- CaLaPdCu (F-43m), Ba_La defect, 1 out of 8: r2SCAN cell length a 7.220 Å, average of the 8 shortest interatomic distances from the doping site 3.295 Å, lattice volume change on a per-atom basis 1.395 %
- CsO4I (I41/amd): HSE06+BSE binding energy Eb of the lowest-energy direct exciton 3.243 eV, optical gap (lowest bright exciton) 2.871 eV
- ordered AlP0.75As0.25 (Amm2), V_P^0 defect (site 1 of 4), supercell size: 32 atoms: r2SCAN (remark: doubtful) calculated largest Eg near the Fermi energy 0.794 eV
- Ti2Nb2In (C2/m): PBEsol near-Fermi-level density of states (DOS, window half-width ≈ 0.2 eV) 1.083 states/eV per atom, isotropic shear modulus μ (Hill approximation) 46.40 GPa, Hill Young's modulus EH 124.3 GPa, Poisson's ratio νH in the Hill approximation 0.340, vL (polycrystal) 5.086 km s⁻¹, vt (polycrystal) 2.505 km s⁻¹
- Sc3SiSe2 (C2/c): r2SCAN E_f -1.6 eV atom⁻¹
- TiPdSi (Pnma), Bi substituting for Ti, 1 in 8: TPSS (remark: doubtful: it includes the strain energy of another functional's geometry) energy of substitution 3.8 eV
- Hf2Rh2Au (P4/mbm), (100) face, 11.0 Å thick layer: BEEF-vdW (remark: doubtful) near-Fermi-level density of states (DOS, window half-width ≈ 0.2 eV) 0.549 states/eV per atom
- Ca2AlGeP (P21/m), neutral Al vacancy, 30-atom cell: MS-B86bl (remark: doubtful: the moment doesn't fit the electron count, so bands are partly filled on this k-mesh) net magnetic moment of the simulation cell (spin only) 0.592 μ_B, maximum local spin moment 0.137 μ_B
- Zr3N4 (R-3m), P_N defect (3-fold site), 1 out of 28: HSE06 calculated largest Eg near the Fermi energy 1.924 eV, calculated energy separation between the highest filled and lowest empty states 1.924 eV [experiment: undoped Zr3N4 (cubic (c-Zr3N4), I-43d): band gap = 1.6 eV]
- Ca8AuBi5 (I-4), neutral C interstitial, 28-atom cell, from the pure elements: r2SCAN+D3(BJ) defect formation enthalpy ΔHf 3.2 eV
- Ba2Ag2HfS5 (P-1): PBE0 calculated VBM–CBM gap 1.8 eV
- In3NP2 (Cm), V_In^0 defect (site 4 of 6), supercell size: 36 atoms: r2SCAN largest host-atom relaxation distance 2.406 Å